Computed values

Within r2SCAN, Pd2AlSn4 (space group R-3m) is found to have a wavelength of the dip in R(λ) of 720 nm and a reflectance R(λ_dip) of 64 %.
monoclinic RaTeSe2 (space group Pm) was studied in r²SCAN+rVV10, where its wavelength of the dip in R(λ) equals 430 nm and its reflectance R(λ_dip) equals 25 %.
Within r2SCAN, Y8NSe3S4 (space group R-3m) is found to have a wavelength of the dip in R(λ) of 400 nm and a reflectance R(λ_dip) of 10 %.
orthorhombic La2CuAu (space group Amm2) was studied in r2SCAN, where its wavelength of the dip in R(λ) equals 410 nm and its reflectance R(λ_dip) equals 36 %.
orthorhombic WPdPt (space group Imm2) was studied in r2SCAN, where its wavelength of the dip in R(λ) equals 520 nm and its reflectance R(λ_dip) equals 55 %.
Ag3GeSe2S2 (space group C2) was studied in r2SCAN, where its wavelength of the dip in R(λ) equals 440 nm and its reflectance R(λ_dip) equals 18 %.
tetragonal Y2TaIr4Ge3 (space group P-4m2) was studied in r2SCAN, where its wavelength of the dip in R(λ) equals 520 nm and its reflectance R(λ_dip) equals 42 %.
monoclinic Ti2Ga3Al4 (space group C2/m) was studied in r2SCAN, where its wavelength of the dip in R(λ) equals 400 nm and its reflectance R(λ_dip) equals 55 %.
trigonal AgMnSe2 (space group P-3m1) was studied in r2SCAN, where its wavelength of the dip in R(λ) equals 620 nm and its reflectance R(λ_dip) equals 21 %.
Within r2SCAN, Ti3Co2Pd (space group P4/mmm) is found to have a wavelength of the dip in R(λ) of 550 nm and a reflectance R(λ_dip) of 44 %.
Within r2SCAN, Ba2Ga7Ge (space group P-4m2) is found to have a wavelength of the dip in R(λ) of 610 nm and a reflectance R(λ_dip) of 57 %.
Within r²SCAN+rVV10, SrAuBi3 (space group Pmn21) is found to have a wavelength of the dip in R(λ) of 410 nm and a reflectance R(λ_dip) of 48 %.